Relaxed structures from a DFT study of Cd on Ga's site in GaAlSb2 (P-4m2)

They can include metastable forms and reference structures, such as a clean host or a free molecule. Learned potentials proposed many of the starting structures, and made any amorphous part.

A periodic cell (Al12CdGa11Sb24, charge -1), relaxed in r2SCAN+rVV10 with forces of up to 0.15 eV/Å left:
48
Lattice="-4.3383 -8.6766 -6.1288 4.3383 -8.6766 6.1288 -8.6766 4.3383 6.1288" pbc="T T T"
Al -6.498 -6.476 -3.053
Al -2.174 -10.884 -3.047
Al -2.172 -6.458 -3.04
Sb -2.158 -8.67 -1.563
Sb -2.159 -13.05 -1.52
Sb -6.5 -8.672 -1.542
Sb -6.489 -4.321 -1.503
Sb -2.135 -4.304 -1.502
Ga -0.018 -13.026 0.029
Ga -8.667 -8.68 -0.006
Ga -4.317 -8.669 -0.028
Ga -8.663 -4.326 -0.008
Ga -4.313 -4.327 0.003
Ga 0.012 -4.332 0.035
Sb -4.326 -10.834 1.488
Sb -0.02 -10.839 1.487
Sb -8.684 -6.506 1.516
Sb -4.343 -6.509 1.513
Sb -0.018 -6.519 1.498
Sb -8.69 -2.162 1.527
Sb -4.329 -2.161 1.525
Sb 0.011 -15.124 1.586
Sb 0.005 -2.229 1.583
Al -6.479 -10.849 3.045
Al 2.132 -10.847 3.041
Al 2.136 -6.527 3.047
Al -2.172 -10.845 3.06
Al -6.516 -6.512 3.063
Al -2.176 -6.514 3.064
Al -6.508 -2.152 3.06
Al -2.16 -2.196 3.082
Sb -6.424 -13.01 4.541
Sb 2.11 -8.692 4.534
Sb -6.537 -8.684 4.601
Sb -2.201 -8.681 4.602
Sb -2.193 -4.357 4.621
Sb -6.505 -4.333 4.593
Sb -6.508 0.014 4.605
Cd -8.669 -13.012 6.119
Ga -4.366 -8.675 6.125
Ga -0.002 -8.693 6.082
Ga -8.685 -4.335 6.109
Ga 0 -4.349 6.121
Ga -4.352 -4.356 6.153
Sb 0.023 -6.535 7.622
Sb -4.342 -6.524 7.671
Sb -4.342 -2.171 7.657
Al -2.131 -6.498 9.175

A periodic cell (Al24CdGa23Sb48, charge -1), relaxed in r2SCAN+rVV10:
96
Lattice="8.6766 0 -12.2576 4.3383 13.0149 -6.1288 8.6766 4.3383 12.2576" pbc="T T T"
Al 10.856 10.815 -15.307
Sb 10.84 8.657 -13.764
Sb 10.855 13.015 -13.797
Sb 15.173 13.009 -13.812
Ga 8.682 8.677 -12.252
Ga 8.691 13.015 -12.269
Ga 13.021 13.013 -12.269
Ga 8.671 4.357 -12.221
Ga 13.019 8.671 -12.25
Sb 8.694 10.845 -10.752
Sb 17.337 15.162 -10.758
Sb 8.68 2.251 -10.672
Sb 8.675 6.532 -10.722
Sb 13.018 6.501 -10.728
Sb 13.021 10.847 -10.735
Al 6.518 2.198 -9.182
Al 10.839 2.205 -9.176
Al 6.507 6.523 -9.183
Al 10.847 6.516 -9.187
Al 15.192 10.847 -9.195
Al 6.539 10.858 -9.203
Al 10.85 10.856 -9.197
Sb 10.834 8.691 -7.657
Sb 6.599 13.016 -7.706
Sb 15.204 13.014 -7.651
Sb 6.5 4.358 -7.641
Sb 10.864 4.36 -7.628
Sb 6.499 8.692 -7.646
Sb 15.187 8.681 -7.65
Sb 10.882 13.021 -7.65
Ga 4.346 4.337 -6.125
Ga 8.678 4.343 -6.127
Ga 13.023 4.349 -6.107
Ga 4.341 8.659 -6.098
Ga 8.668 8.687 -6.125
Ga 13.003 8.691 -6.146
Ga 8.704 13.018 -6.149
Ga 13.04 13.021 -6.129
Ga 17.371 13.018 -6.126
Sb 4.355 2.171 -4.623
Sb 8.68 2.166 -4.612
Sb 4.334 6.484 -4.597
Sb 8.673 6.513 -4.605
Sb 13.001 6.537 -4.616
Sb 17.354 10.845 -4.602
Sb 8.67 10.856 -4.602
Sb 13.018 10.85 -4.608
Sb 13.015 15.185 -4.597
Sb 17.364 15.188 -4.606
Sb 4.338 10.762 -4.545
Al 2.201 2.16 -3.073
Al 6.514 2.171 -3.066
Al 10.844 2.168 -3.067
Al 2.169 6.494 -3.053
Al 6.505 6.505 -3.058
Al 10.839 6.512 -3.061
Al 15.156 6.505 -3.071
Al 6.499 10.808 -3.053
Al 10.842 10.844 -3.068
Al 15.184 10.836 -3.057
Al 15.194 15.183 -3.065
Sb 15.096 4.335 -1.588
Sb 2.151 4.326 -1.514
Sb 6.487 4.336 -1.519
Sb 10.81 4.338 -1.525
Sb 6.526 8.658 -1.496
Sb 10.849 8.679 -1.514
Sb 15.193 8.67 -1.515
Sb 10.845 13.01 -1.521
Sb 15.185 13.013 -1.52
Ga 4.32 4.329 0.006
Ga 8.652 4.332 -0.001
Ga 12.99 4.332 -0.03
Ga 8.687 8.659 0.022
Ga 13.023 8.67 0.006
Ga 8.652 13.003 -0.026
Ga 13.014 13.021 0.009
Sb 4.332 2.161 1.531
Sb 8.681 6.49 1.539
Sb 13.023 6.494 1.521
Sb 8.683 10.845 1.519
Sb 13.015 10.845 1.526
Sb 13.015 15.184 1.541
Al 10.814 15.186 3.05
Al 6.502 2.168 3.069
Al 6.508 6.505 3.075
Al 10.859 6.502 3.067
Al 10.847 10.853 3.072
Sb 6.512 4.337 4.616
Sb 10.848 4.336 4.609
Sb 10.848 8.676 4.608
Sb 10.862 13.022 4.61
Ga 8.682 4.336 6.143
Ga 8.679 8.666 6.14
Sb 8.678 6.503 7.672
Cd 8.677 4.339 12.255

A periodic cell (Al12CdGa11Sb24, charge -1), relaxed in HSE06:
48
Lattice="-4.3383 -8.6766 -6.1288 4.3383 -8.6766 6.1288 -8.6766 4.3383 6.1288" pbc="T T T"
Al -6.497 -6.475 -3.051
Al -2.17 -10.881 -3.047
Al -2.168 -6.461 -3.039
Sb -2.161 -8.672 -1.561
Sb -2.163 -13.045 -1.526
Sb -6.503 -8.674 -1.545
Sb -6.49 -4.319 -1.51
Sb -2.141 -4.307 -1.509
Ga -0.019 -13.022 0.026
Ga -8.669 -8.679 -0.002
Ga -4.322 -8.667 -0.026
Ga -0.01 -8.675 -0.014
Ga -8.661 -4.325 -0.009
Ga -4.316 -4.326 0.005
Ga 0.01 -4.334 0.03
Sb -4.324 -10.834 1.491
Sb -0.016 -10.841 1.493
Sb -8.68 -6.504 1.521
Sb -4.34 -6.507 1.518
Sb -0.016 -6.517 1.5
Sb -8.685 -2.163 1.532
Sb -4.327 -2.16 1.528
Sb 0.013 -15.107 1.6
Sb 0.006 -2.247 1.599
Al -6.476 -10.847 3.042
Al 2.134 -10.846 3.041
Al 2.137 -6.524 3.045
Al -2.171 -10.844 3.057
Al -6.513 -6.512 3.063
Al -2.174 -6.515 3.062
Al -6.504 -2.157 3.06
Al -2.16 -2.198 3.084
Sb -6.41 -13.01 4.525
Sb 2.092 -8.69 4.522
Sb -6.534 -8.683 4.594
Sb -2.206 -8.682 4.596
Sb -2.194 -4.36 4.617
Sb -6.508 -4.335 4.59
Sb -6.506 0.007 4.599
Cd -8.669 -13.015 6.122
Ga -4.368 -8.676 6.128
Ga -0.011 -8.689 6.084
Ga -0.001 -4.351 6.123
Ga -4.354 -4.353 6.152
Sb 0.024 -6.534 7.629
Sb -4.341 -6.521 7.671
Sb -4.34 -2.17 7.66
Al -2.13 -6.502 9.175

A periodic cell (Al12CdGa11Sb24, net moment 1 μB), relaxed in HSE06:
48
Lattice="-4.3383 -8.6766 -6.1288 4.3383 -8.6766 6.1288 -8.6766 4.3383 6.1288" pbc="T T T"
Al -2.156 -10.876 -3.047
Al -6.514 -6.48 -3.047
Sb -2.172 -13.052 -1.524
Sb -6.506 -8.674 -1.531
Sb -2.161 -8.672 -1.548
Sb -6.487 -4.313 -1.506
Sb -2.148 -4.299 -1.507
Ga -0.013 -13.032 -0.007
Ga -8.669 -8.679 0.002
Ga -4.325 -8.665 -0.027
Ga -8.656 -4.327 -0.014
Ga -4.318 -4.327 0.003
Sb -4.327 -10.835 1.493
Sb -0.016 -10.85 1.499
Sb -8.677 -6.503 1.525
Sb -4.344 -6.508 1.52
Sb -0.017 -6.511 1.507
Sb -8.678 -2.161 1.532
Sb -4.332 -2.158 1.53
Sb 0.008 -15.098 1.629
Sb 0.002 -2.253 1.627
Al -6.478 -10.852 3.034
Al -2.175 -10.846 3.048
Al 2.142 -10.844 3.028
Al 2.142 -6.524 3.033
Al -6.512 -6.511 3.058
Al -2.179 -6.512 3.054
Al -6.504 -2.158 3.057
Al -2.176 -2.195 3.09
Al -10.828 -2.128 3.088
Sb -6.414 -13.01 4.541
Sb 2.088 -8.689 4.536
Sb -6.525 -8.687 4.592
Sb -2.206 -8.681 4.594
Sb -2.192 -4.365 4.621
Sb -6.505 -4.336 4.594
Sb -6.498 0.01 4.601
Ga -4.363 -8.676 6.12
Ga -0.02 -8.69 6.08
Ga -4.352 -4.351 6.144
Ga -8.68 -4.337 6.103
Ga -0.005 -4.349 6.12
Ga -8.661 0.013 6.131
Sb 0.018 -6.532 7.632
Sb -4.336 -6.52 7.67
Sb -4.339 -2.175 7.662
Al -2.133 -6.5 9.169
Cd -4.333 -4.339 12.247

A periodic cell (Al12CdGa11Sb24, charge -1), relaxed in DD-RSH-CAM:
48
Lattice="-4.3383 -8.6766 -6.1288 4.3383 -8.6766 6.1288 -8.6766 4.3383 6.1288" pbc="T T T"
Al -2.169 -10.882 -3.046
Al -6.498 -6.474 -3.05
Al -2.167 -6.459 -3.038
Sb -6.503 -8.673 -1.551
Sb -2.159 -8.671 -1.568
Sb -2.163 -13.047 -1.532
Sb -6.49 -4.317 -1.514
Sb -2.139 -4.305 -1.514
Ga -0.019 -13.025 0.026
Ga -8.668 -8.68 -0.002
Ga -4.321 -8.666 -0.028
Ga -8.662 -4.325 -0.008
Ga -4.315 -4.327 0.006
Ga 0.012 -4.332 0.031
Sb -4.323 -10.833 1.495
Sb -0.018 -10.842 1.497
Sb -8.681 -6.505 1.527
Sb -4.341 -6.508 1.525
Sb -0.018 -6.516 1.504
Sb -8.685 -2.163 1.538
Sb -4.328 -2.16 1.534
Sb 0.013 -15.108 1.608
Sb 0.005 -2.246 1.608
Al -6.476 -10.846 3.04
Al 2.133 -10.847 3.039
Al 2.136 -6.524 3.043
Al -2.171 -10.844 3.057
Al -6.514 -6.512 3.062
Al -2.174 -6.515 3.063
Al -6.504 -2.156 3.06
Al -2.162 -2.198 3.086
Sb -6.41 -13.01 4.517
Sb 2.094 -8.69 4.514
Sb -6.535 -8.683 4.588
Sb -2.206 -8.682 4.59
Sb -2.196 -4.361 4.613
Sb -6.507 -4.334 4.584
Sb -6.505 0.008 4.592
Cd -8.668 -13.015 6.122
Ga -4.368 -8.676 6.128
Ga -0.01 -8.691 6.083
Ga -0.002 -4.351 6.123
Ga -8.686 -4.337 6.113
Ga -4.355 -4.353 6.153
Sb 0.025 -6.535 7.634
Sb -4.341 -6.522 7.677
Sb -4.341 -2.17 7.666
Al -2.129 -6.503 9.173

A periodic cell (Al12CdGa11Sb24, net moment 1 μB), relaxed in DD-RSH-CAM:
48
Lattice="-4.3383 -8.6766 -6.1288 4.3383 -8.6766 6.1288 -8.6766 4.3383 6.1288" pbc="T T T"
Al -2.155 -10.876 -3.045
Al -6.516 -6.479 -3.045
Al -2.15 -6.465 -3.039
Sb -2.159 -8.672 -1.555
Sb -2.172 -13.053 -1.531
Sb -6.506 -8.674 -1.537
Sb -6.487 -4.312 -1.51
Sb -2.147 -4.298 -1.513
Ga -0.014 -13.035 -0.007
Ga -8.669 -8.68 0.002
Ga -4.324 -8.664 -0.029
Ga -8.657 -4.327 -0.013
Ga -4.316 -4.328 0.004
Sb -0.017 -10.851 1.503
Sb -4.327 -10.834 1.497
Sb -8.678 -6.503 1.531
Sb -4.344 -6.508 1.526
Sb -0.018 -6.51 1.511
Sb -8.678 -2.16 1.538
Sb -4.332 -2.158 1.536
Sb 0.008 -15.098 1.638
Sb 0.002 -2.253 1.636
Al -6.477 -10.851 3.033
Al -2.175 -10.846 3.047
Al 2.141 -10.845 3.027
Al 2.141 -6.524 3.032
Al -6.513 -6.511 3.058
Al -2.179 -6.512 3.054
Al -6.504 -2.158 3.057
Al -2.178 -2.195 3.091
Sb -6.414 -13.01 4.533
Sb 2.09 -8.689 4.527
Sb -6.525 -8.687 4.586
Sb -2.207 -8.682 4.588
Sb -2.193 -4.366 4.616
Sb -6.504 -4.336 4.587
Sb -6.496 0.011 4.594
Ga -4.364 -8.676 6.12
Ga -0.019 -8.691 6.078
Ga -4.352 -4.351 6.145
Ga -8.679 -4.337 6.103
Ga -0.005 -4.349 6.12
Ga -8.659 0.016 6.13
Sb 0.019 -6.533 7.637
Sb -4.336 -6.521 7.676
Sb -4.339 -2.175 7.669
Al -2.132 -6.5 9.168
Cd -4.333 -4.339 12.249
